Simulation summary

At the r2SCAN+rVV10 level, a free-standing (001) film of 10 cation layers cut from rutile (P42/mnm) TiO2 (2×2 cell, with 2 × (O replaced by 2 Cl) on each face per 84 Å² cell) (remark: not checked against measurements) shows a surface stress component parallel to the 9.17 Å lattice vector (positive = tensile) of -1.24 N/m, a surface stress perpendicular to the 9.17 Å cell edge (tensile positive) of -1.22 N/m and a magnitude of the surface shear stress along the 9.17 Å cell edge of 0.08 N/m.